When MgCaO2 (R3m) (at 4 GPa) is calculated with CAM-B3LYP, the calculated lowest direct band-gap energy E_dir is 8.169 eV.
When SrNiAuAg (#160) is calculated with PBEsol, the atomic volume is 22.0 Å^3/atom.